Within GW (G0W0@r2SCAN), pyrite-type GeN2 is found to have a calculated widest gap near the Fermi level of 3.960 eV and a calculated gap between filled and empty levels of 3.960 eV.

A neutral silver monovacancy (VAg) in monoclinic Sr2AgGe2 (space group C2/m) (30-atom cell) was studied in HSE, where its density of states within about 0.4 eV of the Fermi level equals 0.361 states/eV per atom.

Ge substituting for Pb in HPb2PF10 (space group P-1) (1 in 4) was studied in HSE (remark: doubtful: it includes the strain energy of another functional's geometry), where its substitution energy equals 1.18 eV.

Within GGA-PBEsol, substitutional aluminum on the thallium site (AlTl) (site 1 of 2) in rhombohedral TlInBr3 (space group R3) (1 in 6) is found to have a substitution energy of 1.52 eV.

A (100) slab of monoclinic Ru2Ir3Co2 (space group C2/m) (13.0 Å film) was studied in GGA-PBEsol, where its magnetic moment equals 0.38 μB/atom.

Within r²SCAN, a neutral cobalt monovacancy (VCo) (next to 9 Co and 3 Pd) in rhombohedral Co3PtPd (space group R3m) (35-atom cell) is found to have a mean outward shift of the defect site's first shell of neighbours of -0.006 Å and a largest shift of a host atom of 0.075 Å.

Within PBEsol+D3(BJ), the (100) surface of MgZn2SSe2 (space group Imm2) (9.9 Å film) is found to have a calculated smallest direct gap of 2.075 eV.

Substitutional lead on the zirconium site (PbZr) in 1T-ZrTe2 (1 in 9) was studied in PET-OMat-S (machine-learned potential) (remark: doubtful: it includes the strain energy of another functional's geometry), where its substitution energy equals 2.77 eV.

Within GGA-PBEsol, substitutional indium on the gold site (InAu) in tetragonal YAu2 (space group I4/mmm) (1 in 18) is found to have a density of states within about 0.4 eV of the Fermi level of 0.348 states/eV per atom.

Within PET-OMat-S (machine-learned potential), a neutral tellurium interstitial (Te(i)) in trigonal Pd2SbTe3 (space group P-3) (36-atom cell, from the pure elements) is found to have a formation energy of 1.06 eV.

Within HSE, a (0001)-oriented slab of Ba2NiF6 (about 9 Å thick (on the ordered crystal's own axes)) is found to have an ionization potential of 6.39 eV.

A (111) slab of antifluorite Mg2C (9.4 Å film) was studied in r²SCAN, where its ionization potential equals 2.98 eV.

Within GGA-PBEsol, trigonal GaAl3AsSb3 (space group P3m1) (remark: without LO-TO splitting) is found to have a highest zone-center phonon of 346 cm-1.

Within HSE, a (001) slab of orthorhombic RuRh5Al6 (space group Immm) (12.6 Å film) is found to have a calculated band gap of 0.00 eV.

A (100) slab of tetragonal MgC2 (space group P4_2/mnm) (3.9 Å film) was studied in r²SCAN, where its electron affinity equals 3.19 eV.

A neutral He interstitial in MgLa2Pd2 (space group P4/mbm) (30-atom cell, from the pure elements) was studied in SG4 (remark: doubtful: it includes the strain energy of another functional's geometry), where its formation energy equals 1.29 eV.

Ba2ThAg2Se5 (space group C2/m) was studied in MS1, where its electron effective mass equals 0.55 m_e.

A (010) slab of orthorhombic Ti2VSi2Ge (space group Cmmm) (8.6 Å film) was studied in GGA-PBEsol, where its density of states within about 0.2 eV of the Fermi level equals 0.703 states/eV per atom.

Within HSE, a (100) slab of tetragonal Cu2InAlTe4 (space group I-4) (6.1 Å film) is found to have an electron affinity of 3.78 eV.

A neutral P vacancy (site 4 of 5) in B6P5As (space group Cm) (24-atom cell) was studied in r²SCAN (remark: doubtful: the cell, or its vacuum, may be too small for this result), where its mean outward shift of the defect site's first shell of neighbours equals 0.582 Å and its largest shift of a host atom equals 0.737 Å.

rhombohedral La8GeSe4S3 (space group R-3m) was studied in r²SCAN, where its lattice constant a equals 8.527 Å and its lattice constant c equals 21.15 Å.

A neutral Al interstitial in Ga5AlSb6 (space group Pm) (24-atom cell) was studied in r²SCAN, where its largest shift of a host atom equals 2.613 Å.

Within LAK, a neutral tin monovacancy (VSn) in tetragonal TiMoSn (space group I4/mmm) (30-atom cell, from the pure elements) (remark: doubtful: it includes the strain energy of another functional's geometry) is found to have a formation energy of 1.10 eV.

Substitutional mercury on the zinc site (HgZn) in wurtz-kesterite Ag2ZnSiS4 (1 in 4) was studied in r2SCAN+D3(BJ) (remark: doubtful: it includes the strain energy of another functional's geometry), where its substitution energy equals 1.57 eV.